Calculated properties

Crystal	Symmetry	Case	experiment	Method	Result
L12 LaSn3	Pm-3m	substitutional cerium on the lanthanum site (Ce_La), on 1 of 8 sublattice sites	-	GGA-PBEsol	mean density of states in a window of roughly ±0.4 eV centred on EF 0.707 states/eV per atom
L12 Au3Cu	-	-	-	r²SCAN	mean density of states in a window of roughly ±0.4 eV centred on EF 0.280 states/eV per atom
MnS2	Pa-3	-	MnS2 (pyrite, Pa-3): ordered moment 5 μB (for Mn)	GGA-PBEsol	mean density of states in a window of roughly ±0.4 eV centred on EF 0.659 states/eV per atom; degree of spin polarisation around EF -94.87 %; highest spin moment of any atom 1.032 μ_B
C6Hf5Nb	P-3m1	neutral carbon vacancy (V_C) (site 1 of 3), 48 atoms per supercell	-	r²SCAN	mean density of states in a window of roughly ±0.4 eV centred on EF 0.215 states/eV per atom